Computed values

1. As1 O1 Y1 Zn1 [R-3m], temperature: 300: Boltzmann equation in PET-MAD (on a structure that the potential relaxed and DFT didn't) phonon mean free path at 50% cumulative lattice thermal conductivity at room temperature (BTE, machine-learning potential) 45.0 nm
2. PtGa [Pnma]: linear response in PBEsol λ 0.42
3. HfTiH3 [Pma2]: DFT (r2SCAN) (remark: the magnetic order is undecided) net magnetic moment μ 0.00 μB per atom
4. Ba1 H1 O13 P3 Pb4 [P63]: hybrid DFT (HSE06) calculated direct gap E_g^dir 5.27 eV, calculated energy gap including spin-orbit interaction 4.74 eV
5. Ba1 C3 Pd1 [P6/mmm]: a learned potential, on a structure that the potential relaxed and DFT didn't volume after relaxation with a machine-learning interatomic potential instead of DFT 15.87 Å³ per atom, energy of formation ΔE_f from a machine-learned interatomic potential at the geometry optimized with that potential rather than DFT -0.255 eV atom⁻¹, MLIP energy above competing phases (MLIP-relaxed structure, no DFT relaxation) 52 meV/atom
6. BaSi(BO3)2 [R-3]: hybrid DFT (HSE06) mean atomic volume 11.0 Å³ per atom
7. Ag1 O1 [I41/acd]: DFT (r2SCAN) net magnetic moment μ 0.00 μB per atom
8. Ag6In2H [Fm-3m]: DFT (r2SCAN) calculated energy band gap 0.00 eV
9. P1 Se1 Th1 [P4/nmm]: r2SCAN+rVV10, from the optical spectrum Drude plasma frequency 4.87 eV
10. F6 Hf1 K2 [C2/c]: DFT (r2SCAN) net magnetic moment μ 0.00 μB per atom
11. C2 Nb1 O4 [Cm]: DFT (r2SCAN) high-frequency dielectric constant ε_∞ 4.21
12. RaPdAs [P63/mmc]: phonons alone in r2SCAN, at 300 K r2SCAN electron mean free path at room temperature 5.3 nm